DFT results

| Formula | Case | Method | Remark | Ga 2p XPS binding-energy shift from the element's average in the defect-free film (mean over 10 Ga-occupied sites) [eV] | ΔEB(Ga 2p) relative to the Ga average in the defect-free film (minimum of 10 Ga sites) [eV] | Highest gallium 2p binding-energy shift among the 10 sites occupied by gallium, with that element's mean in the defect-free film taken as zero [eV] | In 3d XPS binding-energy shift from the element's average in the defect-free film (mean over 11 In-occupied sites) [eV] | ΔEB(In 3d) relative to the In average in the defect-free film (minimum of 11 In sites) [eV] | Highest indium 3d binding-energy shift among the 11 sites occupied by indium, with that element's mean in the defect-free film taken as zero [eV] |
|---|---|---|---|---|---|---|---|---|---|
| low-density amorphous InGaZnO4 (4.75 g/cm³) | metal atom (of those within 4 Å) whose 1s level changes most at interstitial H (charge +1) | LAK ΔSCF on r2SCAN geometries | not checked against measurements; a learned potential made the glass; without the cell's charged background, about 0.2 eV higher per unit of positive charge; some sites include a lasting rearrangement of the glass | 0.29 | -0.34 | 1.01 | 0.38 | 0.03 | 0.75 |